Calculated properties

crystal & symmetry & case & method & remark & lattice thermal conductivity at 200 K [W/(m K)] & lattice thermal conductivity at 400 K [W/(m K)] & lattice thermal conductivity at 600 K [W/(m K)] \\
\hline
4H-CSi & P6$_3$mc, no. 186 & fluorine on the carbon site (F$_\text{C}$), 4H, C(h) site, q = +1, F off-center, no phonon–carrier scattering, defect density 1e20 cm⁻³, orientational average & HSE06 (partly with r²SCAN force constants) + T-matrix and Boltzmann transport & the same calculation in r2SCAN missed its lab check on dopants that give free carriers; the defect's scattering is probably a little low; from a small supercell, whose images affect the defect strongly & 265 & 127 & 89.3 \\
C & Fd$\bar{3}$m, no. 227 & substitutional aluminum dopant (Al$_\text{C}$), defect density 1e20 cm-3, +1 charge state, 2 unpaired spins, electron-phonon scattering not included & r²SCAN + T-matrix and Boltzmann transport & this method missed its lab check on dopants that give free carriers; leaves out scattering by the defect's spin or reorientation; rough, as its spin state depends on the k-points; sensitive to a small gap between the defect's levels & 1250 & 498 & 408 \\
AlN & - & chromium on the aluminum site (Cr$_\text{Al}$), q = +1, S = 2/2, n$_{def}$ = 1×10²⁰ cm⁻³, without phonon–carrier scattering, orientational average & HSE06 (partly with r²SCAN force constants) + T-matrix and Boltzmann transport & the same calculation in r2SCAN missed its lab check on dopants that give free carriers; the defect's scattering is probably a little low; leaves out scattering by the defect's spin or reorientation & 352 & 155 & 102 \\